formula	space group	system	functional	remark	substitution energy [eV]
Ta₂W₂MoN₅	No. 187	Hf-for-Ta substitution (HfTa), 1 out of 8	DFT (PBEsol)	doubtful: the cells may differ in a second way, such as a distortion that only some of them made, so their differences needn't come from the stated change	-1.13
Ti₅Ge₃	No. 193	Na-for-Ti substitution (NaTi) (8-fold site), 1 out of 20	hybrid DFT (HSE06)	-	3.17
Au2CuIn2Sn	P-4m2	Pb substituting for In (4-fold site), 1 in 8	DFT (r2SCAN)	-	0.56
Ti₂HfCN₂	No. 164	S-for-N substitution (SN) (site 3 of 3), 1 out of 16	MACE-MPA-0 (machine-learned potential)	-	2.64
cubic Laves phase TiCo₂	-	Nb-for-Ti substitution (NbTi), 1 out of 8	TPSS	doubtful: it includes the strain energy of another functional's geometry	0.47
wurtzite MgTe	-	Hf-for-Mg substitution (HfMg), 1 out of 18	DFT (PBEsol)	-	3.10
Sc₂Fe₃Ir	No. 166	Ni-for-Fe substitution (NiFe), 1 out of 12	DFT (r2SCAN)	doubtful	-0.16
Hf₂Ge	No. 140	Au-for-Hf substitution (AuHf), 1 out of 16	hybrid DFT (HSE06)	-	2.25
Ni2Mn3O8	C2/m	Fe substituting for Ni, 1 in 8	DFT (PBEsol)	-	-0.80
Zr3AlC2 MAX phase	P63/mmc	Ge substituting for C, 1 in 12	DFT (PBEsol)	-	2.47
Ba2Pd3As3	Immm	Sr substituting for Ba (next to 8 As and 6 Pd), 1 in 8	DFT (r2SCAN)	-	0.00
NbSiSe	No. 129	As-for-Si substitution (AsSi), 1 out of 8	HSE06+D3(BJ)	-	0.76
Sc₁₀Sb₃Te₃	No. 189	Lu-for-Sc substitution (LuSc) (next to 3 Sb, 2 Sc and 3 Te), 1 out of 20	PET-OMAD-S (machine-learned potential)	-	0.44
Ga₂S₂Te	No. 109	As-for-Te substitution (AsTe), 1 out of 6	PBEsol+D3(BJ)	doubtful: it includes the strain energy of another functional's geometry	1.41
Sc₂Cu₂Zn₃	No. 12	Ga-for-Zn substitution (GaZn) (12-fold site), 1 out of 12	DFT (r2SCAN)	-	-0.34
Sr₃PtSn₃	No. 2	Sb-for-Sn substitution (SbSn) (next to 1 Pt and 1 Sn), 1 out of 12	PET-MAD-S 1.6 (machine-learned potential)	-	-0.76
TiAl3-type VPt₃	-	Ir-for-Pt substitution (Ir(Pt)) (site 2 of 2), 1 out of 24	r²SCAN+rVV10	doubtful: it includes the strain energy of another functional's geometry	0.38
Ru₂B₃	No. 194	S-for-B substitution (SB) (6-fold site), 1 out of 24	DFT (PBEsol)	-	2.25
RhPtSi	No. 216	Zn-for-Pt substitution (ZnPt), 1 out of 8	r²SCAN+SOC	-	0.99
Mg₂CdZnO₄	No. 115	Ag-for-Zn substitution (AgZn), 1 out of 8	r²SCAN+D3(BJ)	-	4.19
AgAlO₂	No. 194	Tl-for-Al substitution (TlAl), 1 out of 8	DFT (PBEsol)	-	7.96
TiMoMn₄	No. 216	Fe-for-Mn substitution (FeMn), 1 out of 16	r²SCAN+rVV10	-	0.24
1T-TiSe₂	-	Ca-for-Ti substitution (CaTi), 1 out of 9	PET-OMat-S (machine-learned potential)	doubtful: it includes the strain energy of another functional's geometry	1.01
Sn₂OF₅	No. 12	Br-for-O substitution (BrO), 1 out of 4	DFT (LDA)	doubtful: it includes the strain energy of another functional's geometry	4.39